Formula & Symmetry & Functional & Result \\
\hline
CsLa$_{2}$Br$_{5}$ & I4/mcm & HSE06+D3 & calculated minimum vertical gap between the valence and conduction bands 0.78 eV; ρ 5.34 g/cm3; formation energy ΔE$_{cp}$ relative to the most competing phases 45 meV atom⁻¹ \\
Sc$_{5}$SbS$_{5}$Cl$_{8}$ & Pm & hybrid DFT (HSE06) & calculated minimum vertical gap between the valence and conduction bands 2.90 eV \\
BeP2O6 & C2/m & hybrid DFT (HSE06) & calculated minimum vertical gap between the valence and conduction bands 8.18 eV \\
La2GaPS6 & Pc & hybrid DFT (HSE06) & calculated minimum vertical gap between the valence and conduction bands 3.09 eV \\